ZrTi₂O₆ in Cm | DFT (r2SCAN) | C11: 297 GPa | C12: 123 GPa | C13: 129 GPa | C22: 312 GPa | C23: 112 GPa | C33: 269 GPa
C₆H₁₄AgClN₂O₄ in P2₁/m | r²SCAN+rVV10 | C44: 6.6 GPa | C55: 4.8 GPa | C66: 5.1 GPa | C15: -3.2 GPa | C25: 0.2 GPa | C35: -1.5 GPa
CoMn₃(PO₄)₄ in Pm | r²SCAN+U | C11: 117 GPa | C12: -4.8 GPa | C13: 46.2 GPa | C22: 158 GPa | C23: -4.5 GPa | C33: 143 GPa
Ba₃Au₄Zn₇ in C2/m | DFT (r2SCAN) | C11: 61.3 GPa | C12: 33.4 GPa | C13: 32.7 GPa | C22: 90.1 GPa | C23: 50.0 GPa | C33: 68.6 GPa
Y₈Ag₂Ga in C2/m | DFT (r2SCAN) | C44: 36.7 GPa | C55: 14.1 GPa | C66: 32.2 GPa | C15: -1.0 GPa | C25: -2.2 GPa | C35: -1.5 GPa
ScMg₈Pt₆ in R3̄ | DFT (r2SCAN) | C15: -0.8 GPa
Mg₃PtAu in Fmmm | DFT (r2SCAN) (remark: elastically unstable) | C44: 29.0 GPa | C55: -28.2 GPa | C66: 7.4 GPa
orthorhombic Ni₃(AsO₄)₂ | r²SCAN+U | C44: 73.4 GPa | C55: 84.7 GPa | C66: 70.7 GPa
Sr3LaBi4Cu2O12 in P1 | r²SCAN+rVV10 | C11: 144 GPa | C12: 53.4 GPa | C13: 31.8 GPa | C22: 132 GPa | C23: 28.6 GPa | C33: 81.0 GPa
Y₂AuSi₂ in C2/m | DFT (r2SCAN) | C46: 7.0 GPa
MoGaAl in P1 | DFT (r2SCAN) | C11: 277 GPa | C12: 86.0 GPa | C13: 95.4 GPa | C22: 273 GPa | C23: 83.4 GPa | C33: 340 GPa
CaAl2Si2O8 in P-3c1 | DFT (r2SCAN) | C11: 197 GPa | C12: 84.9 GPa | C13: 56.1 GPa | C33: 168 GPa | C44: 38.5 GPa | C14: 3.4 GPa
NaB₃H₈ in Pmn2₁ | r²SCAN+rVV10 | C11: 30.6 GPa | C12: 20.5 GPa | C13: 8.3 GPa | C22: 37.2 GPa | C23: 11.6 GPa | C33: 28.2 GPa
BaInBi₂ in C2/c | r²SCAN+rVV10 | C46: 3.6 GPa
Y₄AgAl₃ in P4/mmm | DFT (r2SCAN) | C11: 89.2 GPa | C12: 48.1 GPa | C13: 62.1 GPa | C33: 80.5 GPa | C44: 59.1 GPa | C66: 57.3 GPa
MnIrGe in P6̄2m | DFT (r2SCAN) | C11: 289 GPa | C12: 176 GPa | C13: 120 GPa | C33: 173 GPa | C44: 75.4 GPa